An O atom (bonded to 2 In and 1 Ga; 3.34 Å from the defect) at interstitial H (charge +1; as a hydroxyl; nearest metals Ga at 2.5 Å, In at 2.7 Å, In at 2.8 Å, Ga at 3.1 Å and In at 3.1 Å) in am-InGaZnO$_{4}$ was studied in DFT (r2SCAN) (remark: not checked against measurements; a learned potential made the glass; without the cell's charged background, about 0.2 eV higher per unit of positive charge; with the core hole its sign may differ), where its initial-state ΔBE(O 1s) vs. the O mean in the defect-free film equals -0.15 eV and its defect-induced initial-state shift in the O 1s binding energy of the same atom equals 0.01 eV.